Calculated properties

Within GGA-PBE, a neutral V_N center (site 5 of 6) in monoclinic InAl5N6 [Cm, No. 8] (36-atom cell, from the pure elements) is found to have a formation energy E_f of 4.10 eV.
Within MACE-MPA-0+D3(BJ) (machine-learned potential), a neutral V_Cd center (site 1 of 3) in monoclinic CdHgTe2 [Cm, No. 8] (36-atom cell, from the pure elements) is found to have a formation energy E_f of 1.14 eV.
Within GGA-PBEsol, a neutral V_S center in proustite (Ag3AsS3) (28-atom cell, from the pure elements) is found to have a formation energy E_f of 1.42 eV.
Within MACE-MPA-0 (machine-learned potential), a neutral Ta-on-Sc antisite in ScTaO4 [I41md] (36-atom cell, from the pure elements) is found to have a formation energy E_f of 2.37 eV.
A neutral Ga_i center in orthorhombic InGaAl2N4 [Pmm2, No. 25] (32-atom cell, from the pure elements) was studied in GGA-PBE (remark: doubtful: it includes the strain energy of another functional's geometry), where its formation energy E_f equals 7.44 eV.
A neutral Bi vacancy in rhombohedral BiFeO3 [R3c] (30-atom cell, from the pure elements) was studied in r²SCAN (remark: doubtful: it includes the strain energy of another functional's geometry), where its formation energy E_f equals 5.66 eV.
A neutral Te_W center in orthorhombic WMoS2Te2 [Pmn2_1, No. 31] (24-atom cell, from the pure elements) was studied in optB88-vdW (remark: doubtful: it includes the strain energy of another functional's geometry), where its formation energy E_f equals 4.39 eV.
Within r2SCAN+rVV10, a neutral Te_W center in trigonal TaWS3Te [P3m1, No. 156] (24-atom cell, from the pure elements) is found to have a formation energy E_f of 4.47 eV.
Within DFT-LDA, a neutral V_Ge center (site 4 of 4) in monoclinic SnGe4SeTe4 [Cm, No. 8] (30-atom cell, from the pure elements) is found to have a formation energy E_f of 0.54 eV.
A neutral V_Cr center in cubic MnCr2O4 [F-43m, No. 216] (28-atom cell, from the pure elements) was studied in GGA-PBEsol, where its formation energy E_f equals 2.55 eV.
Within GGA-PBEsol, a neutral V_Ti center in cubic perovskite SrTiO3 (35-atom cell, from the pure elements) is found to have a formation energy E_f of 15.45 eV.
Within PET-OMat-S (machine-learned potential), a neutral Pb vacancy in SnPb2Si3Ge6 [P31m] (36-atom cell, from the pure elements) is found to have a formation energy E_f of 0.93 eV.
A neutral Ni vacancy in NiAl2 [P-3m1] (27-atom cell, Ni-rich) was studied in GGA-PBEsol, where its formation energy E_f equals 1.65 eV.
A neutral In_Cu center (site 2 of 4) in monoclinic InCu7O4 [C2/m, No. 12] (36-atom cell, from the pure elements) was studied in GGA-PBEsol, where its formation energy E_f equals -0.17 eV.
A neutral Ru_La center in hexagonal LaRu3C2 [P6/mmm, No. 191] (36-atom cell, from the pure elements) was studied in MACE-MPA-0 (machine-learned potential), where its formation energy E_f equals 2.42 eV.
A neutral Ir_Mn center in cubic FeIrMn2 [Fm-3m, No. 225] (32-atom cell, from the pure elements) was studied in LAK (remark: doubtful: it includes the strain energy of another functional's geometry), where its formation energy E_f equals -0.50 eV.